First-principles data

SevenNet-l3i5 (machine-learned potential) predicts that Al1 As4 Ga6 P3 (space group No. 160) (under biaxial strain of +2% in the (0001) plane) has an energy relative to the unstrained cell of 7.524 meV/atom and a mean in-plane stress, positive in tension of 2.619 GPa. LDA gives O3 Pb1 Zr1 (space group No. 99) (under biaxial strain of -0.75% in the (001) plane) an energy relative to the unstrained cell of 1.155 meV/atom and a mean in-plane stress, positive in tension of -1.673 GPa. PBE+D4 gives w-BN (under biaxial strain of -2.4% in the (0001) plane) an energy relative to the unstrained cell of 24.87 meV/atom and a mean in-plane stress, positive in tension of -29.26 GPa. LDA gives Bi1 Na1 S2 (space group No. 166) ((0001) biaxial strain, ε_∥ = +1.6%, ε_⊥ = 0) an energy relative to the unstrained cell of 4.542 meV/atom and a mean in-plane stress, positive in tension of 1.909 GPa. PET-OMAD-S+D3(BJ) (machine-learned potential) gives ordered Cd0.8Hg0.2Te (space group No. 82) (under biaxial strain of +2% in the (001) plane) an energy relative to the unstrained cell of 2.662 meV/atom and a mean in-plane stress, positive in tension of 0.648 GPa. MACE-MPA-0 (machine-learned potential) gives a freestanding sheet of Ga1 In2 Se3 (uniaxial Δa/a_0 = +1% at fixed transverse dimensions, with a the shortest lattice vector) an energy relative to the unstrained cell of 0.608 meV/atom and a uniaxial stress, positive in tension of 0.556 N/m. rigid-ion Morse (force field) gives hexagonal Gd2O3 (space group P-3m1) (+1% biaxial strain in the (0001) plane) an energy relative to the unstrained cell of 1.762 meV/atom and a mean in-plane stress, positive in tension of 1.861 GPa. GFN1-xTB (tight binding) predicts that In2GaAlN4 (space group Pm) (+2% uniaxial strain along [010], other dimensions held) has an energy relative to the unstrained cell of 2.341 meV/atom and a uniaxial stress, positive in tension of 2.581 GPa. SevenNet-0 (machine-learned potential) gives Ca1 Cd1 Co4 O8 (space group No. 216) (under biaxial strain of -1% in the (001) plane) an energy relative to the unstrained cell of 0.284 meV/atom and a mean in-plane stress, positive in tension of -0.418 GPa. MEAM (force field) predicts that Co1 Fe6 Ni5 (space group No. 123) (under biaxial strain of +3% in the (001) plane) has an energy relative to the unstrained cell of 15.03 meV/atom and a mean in-plane stress, positive in tension of 5.781 GPa. RPBE predicts that wurtzite AlAs (space group P63mc) (-3.6% uniaxial strain along [11-20]) has an energy relative to the unstrained cell of 10.65 meV/atom and a uniaxial stress, positive in tension of -4.002 GPa. EAM (force field) gives Co1 Fe1 (space group No. 164) (under biaxial strain of -1.5% in the (10-10) plane) an energy relative to the unstrained cell of 3.159 meV/atom and a mean in-plane stress, positive in tension of -3.099 GPa.